DFT results

formula  space group  experiment  method  remark  formation energy [eV per atom]
cubic Dy1 Ni1 Sb1  F4̄3m, cubic  -  PET-OMat-S (machine-learned potential)  -  -0.9
tetragonal N8 Pb1 Si5  I4̄, tetragonal  -  PBEsol  -  -0.7
rhombohedral Ir1 Pt1  R3̄m, rhombohedral  -  PET-OMat-S (machine-learned potential)  -  0.1
NbMnC  I-4m2  -  PBE  doubtful: it includes the strain energy of another functional's geometry  -0.1
tetragonal As1 Ga2 In1 Sb2  I4̄m2, tetragonal  -  PBE  doubtful: it includes the strain energy of another functional's geometry  -0.1
tetragonal Bi1 Li1 Mg1  P4/nmm, tetragonal  -  PBEsol  -  -0.4
anatase (titanium dioxide)  -  formation enthalpy = -939.7 kJ/mol (anatase, 298 K)  PBEsol  -  -3.2
tetragonal Cr4 In8 Pr1  I4/mmm, tetragonal  -  PBE  -  0.1
Ti2RhGa  Pmmm  -  r2SCAN  doubtful: it includes the strain energy of another functional's geometry  -0.6
trigonal Mo1 N5 Ta2 W2  P3m1, trigonal  -  PBEsol  -  -0.8
tetragonal Co2 Ni5 Pt1  P4/mmm, tetragonal  -  PBE  doubtful: it includes the strain energy of another functional's geometry  0.0
rhombohedral Pt1 Te1  R3̄m, rhombohedral  -  LDA  doubtful: it includes the strain energy of another functional's geometry  -0.4